Simulation summary

[optB86b-vdW on r²SCAN geometries] TaSi2 (space group P6222, No. 180), Cd solute, rich limits set by the pure elements or spontaneous vacancies, ignoring other compounds (remark: the same calculation in r2SCAN missed its lab check): Ta-rich equilibrium activation enthalpy of diffusion via V_Si, with its most stable site as the zero of energy = 2.09 eV, equilibrium activation energy for diffusion by the Si vacancy mechanism, relative to its most stable site (Si-rich limit) = 2.77 eV